compound & symmetry & case & functional & cell parameter a [Å] & cell parameter along the b axis [Å] & c-axis length [Å] & average distance from the dopant site to its 4 nearest neighbors [Å] & change in cell volume per atom [%] \\
\hline
monoclinic ordered Ga$_{0.5}$Al$_{0.5}$As$_{0.5}$Sb$_{0.5}$ & Pm & Sn$_{Al}$ center (site 2 of 4), 12.5% Sn substitution & PBEsol & 7.267 & 4.224 & 13.89 & 2.751 & 1.927 \\